We ran r2SCAN meta-GGA on N substituting for O (next to 3 Li and 3 Nb) in Li3NbO4 in I-43m (1 in 16) and found that its net spin moment of the cell is 1 μB and its largest spin moment on one atom is 0.514 μB.
We ran DFT (PBEsol) on the (10-11) face of Ti<sub>2</sub>V<sub>2</sub>W<sub>3</sub> in #166 (3.7 Å film) and found that its density of states within about 0.2 eV of the Fermi level is 1.704 states/eV per atom.
When the (010) face of Ti<sub>3</sub>MoC<sub>4</sub> in #12 (4.6 Å film) is calculated with r2SCAN meta-GGA, the mean distance to the nearest neighbour is 2.081 Å, the distance between the film's outermost nuclei is 3.197 Å and the shortest distance between two atoms is 2.046 Å.
We ran HSE06 hybrid DFT on the (100) face of Pt<sub>2</sub>Pd<sub>3</sub>Zn<sub>2</sub> in #12 (8.7 Å film) and found that its work function is 4.74 eV.